{"formula": "(001)-oriented fcc La surface", "case": "5.1 Å film", "xc": "PBEsol", "work function [eV]": 2.86, "expt.": "La (A3 (hexagonal), P63/mmc): work function 3.3 eV (thermionic emission)"}
{"formula": "CaCuP", "sg": "P63/mmc", "xc": "r2SCAN", "density of states within about 0.4 eV of the Fermi level [states/eV per atom]": 0.164}
{"formula": "Al2GaB3N3P3", "sg": "P31m", "case": "neutral P vacancy, 36-atom cell", "xc": "PBE+D3(BJ)", "net spin moment of the cell [μB]": 0.967, "largest spin moment on one atom [μB]": 0.090}
{"formula": "(100)-oriented CoNi2Si6 surface", "sg": "Immm", "case": "3.8 Å film", "xc": "PBEsol", "remark": "doubtful", "density of states within about 0.2 eV of the Fermi level [states/eV per atom]": 0.336}
{"formula": "TiMoS4", "sg": "Pm", "xc": "LDA", "density of states within about 0.2 eV of the Fermi level [states/eV per atom]": 0.572}
{"formula": "PtGa", "sg": "P213", "case": "(001) surface, 9.9 Å film", "xc": "r2SCAN", "density of states within about 0.2 eV of the Fermi level [states/eV per atom]": 0.295}
{"formula": "In2SeS", "sg": "P1", "case": "neutral vacancy on the S sublattice (VS) (site 1 of 4), 32-atom cell, from the pure elements", "xc": "r2SCAN+D3(BJ)-ATM", "remark": "doubtful: it includes the strain energy of another functional's geometry", "defect formation energy [eV]": 2.80}
{"formula": "HInO2", "sg": "Pmn21", "xc": "PBE", "energy of formation [eV/atom]": -1.37}